{"formula": "Li3Bi", "sg": "P63/mmc", "expt.": "Li3Bi (Fm-3m): formation enthalpy -234 kJ/mol, or -0.607 eV/atom", "xc": "DFT (PBE)", "formation energy [eV/atom]": -0.47}
{"formula": "B-Ta2O5", "expt.": "Ta2O5 (β, orthorhombic): formation enthalpy -2047.3 kJ/mol", "xc": "BLYP", "formation energy [eV/atom]": -3.15}
{"formula": "rhombohedral Mg2TiGeO6", "sg": "R3", "xc": "LAK", "formation energy [eV/atom]": -2.83}
{"formula": "KLuZr2O6", "sg": "Pmm2", "xc": "DFT (PBE)", "formation energy [eV/atom]": -3.12}
{"formula": "HfWC2", "sg": "P4/mmm", "xc": "DFT (PBEsol)", "formation energy [eV/atom]": -0.45}
{"formula": "WTiC2", "sg": "P-6m2", "xc": "SCAN", "remark": "doubtful: it includes the strain energy of another functional's geometry", "formation energy [eV/atom]": -0.40}
{"formula": "hexagonal Ga2NP", "sg": "P-6m2", "xc": "PBE+D3(BJ)", "formation energy [eV/atom]": 0.43}
{"formula": "rhombohedral KLaTe2", "sg": "R-3m", "xc": "WC", "remark": "doubtful: it includes the strain energy of another functional's geometry", "formation energy [eV/atom]": -1.45}
{"formula": "hexagonal Ni4ZnPb", "sg": "P-6m2", "xc": "DFT (PBEsol)", "remark": "doubtful: it includes the strain energy of another functional's geometry", "formation energy [eV/atom]": 0.14}
{"formula": "monoclinic YScInN3", "sg": "C2/m", "case": "C2/m configuration, 71% heteroatomic pairs", "xc": "SevenNet-0 (machine-learned potential)", "formation energy [eV/atom]": -1.14}
{"formula": "rhombohedral ordered InP0.5As0.25Sb0.25", "sg": "R3m", "xc": "PBEsol+D3", "formation energy [eV/atom]": -0.12}
{"formula": "rhombohedral Si6C5Ge", "sg": "R3", "xc": "PET-MAD-S 1.6 (machine-learned potential)", "formation energy [eV/atom]": 0.01}